Calculated properties

Q: What does vdW-DF3-opt1 give for a two-dimensional crystal of ZnPbSeTe (bilayer, 180° twist, Se above a hollow site) (remark: doubtful)?
A: The ionization energy is 5.43 eV.

Q: What does DFT-PBEsol give for CuRuAl2 (space group P4/mmm) (1 + 1 superlattice)?
A: The formation energy is -0.50 eV per atom.

Task: estimate the DFT-PBEsol result for ZnNiSc (space group Imma, no. 74).
Answer: theoretical band gap 0.00 eV

Q: What does DFT-PBEsol give for Co₂TeSeS₂ (space group Pm, no. 6) (1/1 SL)?
A: The density of states within about 0.4 eV of the Fermi level is 0.730 states/eV per atom.

Q: What does HISS give for V₆TiHf (space group P4mm, no. 99) (1/1 SL) (remark: doubtful: it relaxed to a cell whose proportions differ from the given one's by over 8%)?
A: The density of states within about 0.4 eV of the Fermi level is 0.904 states/eV per atom.

Q: What does DFT (LDA) give for Mn₂Ca₂SbAsH₂ (space group P4mm, no. 99) (1/1 SL) (remark: not the ground state; doubtful: it includes the strain energy of another functional's geometry)?
A: The formation energy is -0.59 eV per atom.

Q: What does r2SCAN+SOC give for Mo₂Nb₂C₃ (space group R3̄m, no. 166) (2/2 SL)?
A: The density of states within about 0.4 eV of the Fermi level is 0.440 states/eV per atom.

Task: estimate the DFT-PBEsol result for V4InGaC2 (space group P-6m2) (1 + 1 superlattice).
Answer: volume 12.3 Å³ per atom